The neutral silicon vacancy (V$_\text{Si}$) (next to 8 Co and 2 Ni) in Co$_3$NiSi$_2$ (Pmn2$_1$) (24-atom simulation cell) was studied in r2SCAN meta-GGA, where its average DOS within approximately ±0.4 eV of the Fermi level equals 0.580 states/eV per atom, its spin polarisation of the electronic states near the Fermi level equals -40.04 %, its net spin magnetic moment per cell equals 13.53 μ_B and its highest spin magnetic moment among all atomic sites equals 1.445 μ_B.
Within HSE06 hybrid DFT, nickel at the iridium position (Ni$_\text{Ir}$) in L12 TiIr$_3$ (Pm-3m) (1 in every 24 substituted) is found to have an average DOS within approximately ±0.4 eV of the Fermi level of 0.505 states/eV per atom.
Within r2SCAN meta-GGA, strontium at the potassium position (Sr$_\text{K}$) in perovskite KFeF$_3$ (1 in every 8 substituted) (remark: doubtful: the cells may be in different spin or electronic states, so their differences needn't come from the stated change) is found to have a ΔE$_{sub}$ of -2.7 eV.
Nitrogen at the oxygen position (N$_\text{O}$) (site 2 of 3) in Sr$_2$HfPbO$_6$ (P2$_1$/c) (1 in every 24 substituted) was studied in r2SCAN meta-GGA, where its cell parameter a equals 5.824 angstrom, its b-axis length equals 5.899 angstrom, its cell parameter along the c axis equals 10.12 angstrom, its average bond length at the dopant site (2 nearest neighbors) equals 2.161 angstrom and its lattice volume change on a per-atom basis equals 0.579 %.
Within r2SCAN+D3(BJ)-ATM+SOC, a sheet of SiSbSe$_3$ (R-3) (2L) is found to have an ionization potential (IP) of 5.4 eV.
Within r2SCAN meta-GGA, Fe$_4$Co$_2$Pt$_5$Ni$_5$ (Amm2) is found to have an average DOS within approximately ±0.4 eV of the Fermi level of 0.559 states/eV per atom, a spin polarisation of the electronic states near the Fermi level of -43.58 % and a highest spin magnetic moment among all atomic sites of 3.337 μ_B.
A sheet of NbSn$_2$S$_4$Se$_2$ (C2/m) (2L) was studied in rVV10, where its calculated energy band gap equals 0.0 eV.
Within DFT (PBEsol), As substituting for Sc in wolframite-type ScTaO4 (P2/c) (1 in 4) is found to have a calculated largest energy gap near the Fermi level of 2.781 eV and a calculated E$_{LUMO}$ − E$_{HOMO}$ of 2.781 eV.
Within r2SCAN meta-GGA, arsenic at the nitrogen position (As$_\text{N}$) in FeCo$_2$PdN (P2/m) (1 in every 6 substituted) is found to have an average DOS within approximately ±0.4 eV of the Fermi level of 0.661 states/eV per atom, a spin polarisation of the electronic states near the Fermi level of -56.48 %, a net spin magnetic moment per cell of 37.35 μ_B and a highest spin magnetic moment among all atomic sites of 3.108 μ_B.
Within HSE06 hybrid DFT, a (010) film of CaMgO2 (about 9 Å thick, with Cu for the outermost Mg) is found to have an ionization potential (IP) of 5.2 eV.
the Mo$_3$Ru$_2$Ni (11-20) surface (P-6m2) (8.2 Å slab) was studied in DFT-LDA, where its average DOS within approximately ±0.2 eV of the Fermi level equals 1.081 states/eV per atom.
Within DFT (PBEsol), arsenic at the bismuth position (As$_\text{Bi}$) in AuInBi (C2/m) (1 in every 8 substituted) is found to have an average DOS within approximately ±0.4 eV of the Fermi level of 0.379 states/eV per atom.